DFT results

At the DFT-PBEsol level, Mn4Fe8CoNi in C2 (remark: doubtful: it relaxed to a cell whose proportions differ from the given one's by over 8%) shows a formation enthalpy of 0.00 eV per atom.

According to r2SCAN+SOC, a Zr dopant on a Ti site (site 2 of 3) in trigonal Ti3WAl2C2 in P3m1 (sublattice concentration 1/12) has a DOS near E_F (about ±0.4 eV) of 0.374 states/eV per atom.

According to DFT-r2SCAN, triclinic V4Al5Ga in P-1 has a DOS near E_F (about ±0.4 eV) of 0.418 states/eV per atom and an energy of mixing ΔE_mix (reference states: V2Al3 and V2Ga3, both in space group C2/m) of -3.540 meV per atom.

According to DFT-r2SCAN, monoclinic Rb2VSe5 (001) in C2 (film thickness 9.8 Å) (remark: not the ground state) has an average nearest-neighbour interatomic distance of 2.608 Å, a separation of the film's two opposite outermost atomic planes of 8.189 Å and a min. internuclear distance of 2.222 Å.

According to DFT-r2SCAN, tetragonal UPS (100) in P4/nmm (film thickness 14.8 Å) has a workfunction of 3.78 eV.

At the DFT-r2SCAN level, orthorhombic Nb5Bi in Cmmm shows an a-axis lattice constant of 4.645 Å, a lattice parameter b of 13.87 Å, a cell length c of 3.543 Å, a theoretical density of 9.802 g/cm^3, an average nearest-neighbour interatomic distance of 2.867 Å and a min. internuclear distance of 2.853 Å.

According to vdW-DF-cx, the neutral Sn self-interstitial in monoclinic CaSnO3 in P21/c (pure-element reservoirs, 40-atom supercell) (remark: doubtful: it includes the strain energy of another functional's geometry) has a formation energy of 5.21 eV.

According to r2SCAN+D3(BJ), a nanosheet of monoclinic W2Se3Te in Pm (2 layers thick) has a computed bandgap of 0.00 eV.

According to DFT-PBEsol, a Cr dopant on a Mn site in orthorhombic MnCoB2 in Pmc21 (12.5% Cr doping) has a DOS near E_F (about ±0.4 eV) of 0.786 states/eV per atom, a spin polarisation in the vicinity of the Fermi level of -17.74 %, a cell spin magnetic moment of 12.97 μB and a maximum spin magnetic moment on a single atom of 1.557 μB.

According to TASK, tetragonal Zr2InAl (110) in P4/mmm (film thickness 4.3 Å) has a DOS near E_F (about ±0.2 eV) of 1.549 states/eV per atom.

At the DFT-HSE06 level, rhombohedral NaLaSe2 (11-20) in R-3m (film thickness 13.0 Å) shows a computed direct band gap of 2.718 eV.

At the DFT-PBEsol level, a B dopant on a Sn site in columbite-type SnO2 (sublattice concentration 1/8) shows a ΔE_sub of 2.53 eV.

According to HSE06+D3(BJ), neutral antisite Sn on the Se sublattice in hexagonal SnSSe in P63mc (pure-element reservoirs, 24-atom supercell) (remark: doubtful: it includes the strain energy of another functional's geometry) has a formation energy of 1.91 eV.

According to DFT-r2SCAN, monoclinic Ga3Al2P5 (100) in C2 (film thickness 12.9 Å) has a surface formation energy of 1.49 J/m^2.

According to r2SCAN+SOC, the (11-20) surface of La2Zr3Zn2 in R3m (5.1 Å film) has a DOS near E_F (about ±0.2 eV) of 1.125 states/eV per atom.

According to MS1, a Cd dopant on a Mg site (next to 4 Mg and 12 Zn) in trigonal Mg3TiZn8 in P3m1 (sublattice concentration 1/9) has a DOS near E_F (about ±0.4 eV) of 0.458 states/eV per atom.